DFT results

Q: What does r²SCAN give for monoclinic BaTaNbO<sub>6</sub> (barium tantalum niobium oxide) in Cm (+1.5% [001] uniaxial strain) (remark: without LO-TO splitting)?
A: The highest phonon wavenumber at q = 0 (without LO–TO splitting) is 847 cm^-1.

Task: estimate the GGA-PBEsol result for Ta3CrRu4 in Im-3m (on the lattice of V3CrRu4) (remark: without LO-TO splitting).
Answer: highest phonon wavenumber at q = 0 (without LO–TO splitting) 314 cm^-1

Q: What does PET-OMat-S (machine-learned potential) give for trigonal Hg<sub>3</sub>S<sub>2</sub>Se in P31m (remark: without LO-TO splitting)?
A: The highest phonon wavenumber at q = 0 (without LO–TO splitting) is 248 cm^-1.

Q: What does vdW-DF3-opt1 give for hexagonal cesium magnesium bromide in P6<sub>3</sub>/mmc (remark: without LO-TO splitting)?
A: The highest phonon wavenumber at q = 0 (without LO–TO splitting) is 335 cm^-1.